Calculations on Cd3HgTe4 [R3m] (+2.25% uniaxial strain along [1-100], other dimensions held) with PBEsol+D3(BJ) yield a strain energy per atom of 3.705 meV/atom and a σ (uniaxial, tension positive) of 1.540 GPa.
Calculations on PbCd4TeSe4 [Cm] with DFT (r2SCAN) yield a mean bond length at the Se site for 4-fold coordination of 2.739 Å.
Calculations on TaNi [Cmcm] with TM yield an average volume per atom of 14.2 Å³/atom.
With MACE-MPA-0 (machine-learned potential), we obtain for Ca3Ag [P-6m2] a Hill shear modulus of 7.02 GPa, a Hill Young's modulus EH of 18.93 GPa, a single-crystal elastic constant C11 of 26.11 GPa, a single-crystal elastic constant C12 of 19.19 GPa, a single-crystal elastic constant C13 of 14.27 GPa and a single-crystal elastic constant C33 of 41.74 GPa.
With hybrid DFT (HSE06), we obtain for ScSe [F-43m] a theoretical E_gap of 0.00 eV.
Calculations on CuPdAu7 [P312] with hybrid DFT (HSE06) yield a theoretical E_gap of 0.00 eV.
Calculations on Gd3CoSn [Pm-3m] with DFT (PBEsol) yield an E_form of -0.38 eV atom⁻¹.
With DFT (r2SCAN), we obtain for LiAgCdSiSe3Te [P1] a lowest optical phonon frequency at Γ (imaginary shown as negative) of 35.86 cm-1.
Calculations on Ti2Al3Ag3 [Pm] with DFT (PBEsol) (remark: doubtful: the cells may differ in a second way, such as a distortion that only some of them made, so their differences needn't come from the stated change) yield a bulk modulus K of 118 GPa.
Calculations on CdZnTe2 [Pmm2] (-1% biaxial strain in the (001) plane) with mBEEF yield a theoretical E_gap of 1.30 eV.
With optPBE-vdW, we obtain for TiSnTaS6 [P3m1] an E_form of -1.02 eV atom⁻¹.
Calculations on Ni3In2Te2 [R-3m] with hybrid DFT (HSE06) yield a theoretical E_gap of 0.00 eV.
With DFT (r2SCAN), we obtain for Sn2S3Se [Imm2] a theoretical E_gap of 1.04 eV.
Calculations on Cd2ZnSeTe2 [I-4m2] with HISS yield an average volume per atom of 30.5 Å³/atom.
Calculations on CrRh [Pmma] with MS-B86bl yield an E_form of 0.01 eV atom⁻¹.
Calculations on InGa4AlNAs5 [Cm] with DFT (r2SCAN) yield an average volume per atom of 21.4 Å³/atom.
In experiments on unstrained Co2MnGa (L21, Fm-3m), the ordered moment is 3 μB (for Mn). With WC, we obtain for Heusler Co2MnGa [Fm-3m] (+1% biaxial strain in the (111) plane) a density of electronic states g(E) within roughly 0.2 eV on either side of the Fermi level of 0.601 states/eV per atom, an avg. Fermi velocity vF of 1.878 10⁵ m/s, a spin polarisation near the Fermi level of 70.41 % and a maximum spin magnetic moment on a single atom of 2.649 Bohr magnetons.
Calculations on B3As2Sb [I-4m2] (+6.75% shear strain between [001] and [110]) with DFT (PBEsol) yield a lowest optical phonon frequency at Γ (imaginary shown as negative) of 131.2 cm-1, an average lattice thermal conductivity at 300 K of 249.8 W/m-K, a κph(300 K) perpendicular to the c axis of 295.4 W/m-K and an orientation-averaged phonon thermal conductivity at 300 K for isotopically pure material of 294.0 W/m-K.
Calculations on LuNi4Ge [F-43m] with r2SCAN+rVV10 yield an average volume per atom of 13.0 Å³/atom.
With DFT (r2SCAN), we obtain for In3GaSbAs3 [Amm2] (+1.2% biaxial strain in the (100) plane) (remark: without LO-TO splitting) a highest optical phonon frequency at Γ of 223 cm-1.
Calculations on Y2CoRu3P4 [C222] with DFT (PBEsol) yield a bulk modulus K of 178 GPa.
Calculations on HfTiNb2Ge2 [I4mm] with hybrid DFT (HSE06) yield an E_form of -0.66 eV atom⁻¹.
Calculations on Li2H6PtO6 [P-3] (-0.75% biaxial strain in the (0001) plane) with r2SCAN+D3(BJ) yield a strain energy per atom of 0.320 meV/atom and a direction-averaged in-plane stress σip (positive for tension) of -0.979 GPa.
Calculations on CdMg7S5Se3 [P3m1] with PET-OMat-S (machine-learned potential) yield a lowest optical phonon frequency at Γ (imaginary shown as negative) of 24.45 cm-1.
With DFT (r2SCAN), we obtain for V2Nb2CN [P3m1] an average volume per atom of 12.3 Å³/atom.
With DFT-LDA, we obtain for Au2GeSiS4 [Fmm2] (remark: doubtful) an average ε∞ of 11.12 and a direction-averaged n(0) of 3.335.
Calculations on monoclinic AlNbO4 with DFT (r2SCAN) yield a theoretical E_gap of 4.02 eV.
Calculations on WMo8 [I4/mmm] (+2.4% biaxial strain in the (100) plane) with DFT (r2SCAN) yield an average volume per atom of 16.2 Å³/atom.
With r2SCAN+rVV10, we obtain for Pt3Rh [P-6m2] an E_form of 0.03 eV atom⁻¹.
Experiment gives CdSiP2 (I-42d) a smallest direct gap of 2.65 eV (chalcopyrite, 293 K, thermoreflectance). Calculations on chalcopyrite CdSiP2 with LDA (VWN) yield a theoretical min. direct gap of 1.244 eV.
Calculations on RbHgScF6 [P312] with N12 yield a lowest optical phonon frequency at Γ (imaginary shown as negative) of 54.13 cm-1.
With hybrid DFT (HSE06), we obtain for CaYPd4Ga2 [P-6m2] (remark: doubtful: it includes the strain energy of another functional's geometry) an E_form of -0.96 eV atom⁻¹.